Computed values

| Crystal | Space group | Case | Method | Result |
|---|---|---|---|---|
| BaAc9Ge2S8 | P4/nmm | - | DFT-r2SCAN | atomic volume 30.2 A^3/atom |
| ZnAlON | Pca2_1 | - | DFT-r2SCAN | atomic volume 11.0 A^3/atom |
| LuY4Co4Al3 | Pm | (20-1) surface | DFT-r2SCAN | surface energy 1.35 J m⁻² |
| Mo3(P2O7)2 | P-1 | neutral Mo vacancy, Mo-rich | DFT-r2SCAN | defect formation energy -1.06 eV |
| V13S24 | C2/m | - | DFT-r2SCAN | net magnetic moment μ 0.46 μB/atom |
| LaPd2Ge | Pnma | - | DFT-r2SCAN | theoretical density 8.86 g/cm³; ΔE vs. competing phases 3 meV atom⁻¹; atomisation energy per atom 4.92 eV/atom; total density of states (TDOS) at EF 0.40 per eV per atom |
| (10-10) C40 titanium disilicide surface | P6_222 | - | DFT-r2SCAN | surface energy 1.92 J m⁻² |
| (311) spinel cadmium dichromium tetraoxide surface | - | - | DFT-r2SCAN | surface energy 1.66 J m⁻² |
| LiTi9Ta4NS25 | P3 | (0001) surface, slab: large | learned potential, on a structure that it relaxed and DFT didn't | hydrogen adsorption energy predicted by a machine-learning interatomic potential on a structure optimised by the potential rather than by DFT -0.28 eV; E_ads of OH (MLIP energy and geometry, no DFT relaxation) 0.78 eV; MLIP adsorption energy of H relative to that of OH (MLIP-relaxed structure, no DFT relaxation) -1.07 eV |
| kotoite-type cadmium orthoborate | - | carriers: electrons | PBEsol, with HSE06's band energies | μn from full matrix elements, maximum over axes 80 cm²/(V s); product of the electron mobility and the 3/2 power of the relative DOS effective mass 18 cm²/(V s); electron momentum relaxation time 17 fs; magnitude of the Seebeck coefficient at an electron concentration of 10¹⁸ cm⁻³ in that model 330 μV/K; electron density-of-states effective mass (HSE06) 0.39 m_0 |
| copper(II) aluminate | Fd-3m | - | DFT-r2SCAN | calculated energy gap 0.30 eV |
| Ta5S8 | C2/m | - | r2SCAN+rVV10 | net magnetic moment μ 0.00 μB/atom |